SCAN+rVV10 predicts that UFe₃B₂ in No. 191 (+4.5% biaxial strain in the (0001) plane) has a near-Fermi-level density of states (DOS, window half-width ≈ 0.2 eV) of 0.864 states/eV per atom, an E_strained − E_unstrained of 70.66 meV/atom and an avg. in-plane stress (+ = tension) of 23.07 GPa.

HSE gives LaSc₃As₄Se₄ in No. 6 a volume of 21.1 Å3/atom.

PET-MAD-S 1.6 (machine-learned potential) predicts that ordered TaW₀.₈Mo₀.₂ in No. 123 (remark: without LO-TO splitting) has a highest optical phonon frequency at Γ of 210 cm⁻¹.

vdW-DF-C09 predicts that Y2NBi in P4/nmm (+2.25% shear strain between [100] and [001]) has a near-Fermi-level density of states (DOS, window half-width ≈ 0.2 eV) of 0.114 states/eV per atom.

HSE predicts that NaMgAsO₄ in No. 82 has a me* of 0.48 m₀.

HSE gives Ir₂AgRh₃Ni₂Al₈ in No. 38 a calculated energy band gap of 0.00 eV.

optPBE-vdW gives Sc₃Ga in No. 221 a volume of 21.0 Å3/atom.

PET-MAD-S 1.6+D3(BJ) (machine-learned potential) gives ordered HgSe₀.₇₅S₀.₂₅ in No. 9 a volume of 26.7 Å3/atom.